Formula; Space group; Case; Functional; Calculated band gap [eV]
InGa2Al2As5; No. 44; (0 1 0) surface plane, 6.1 Å thin film; RPBE; 0.15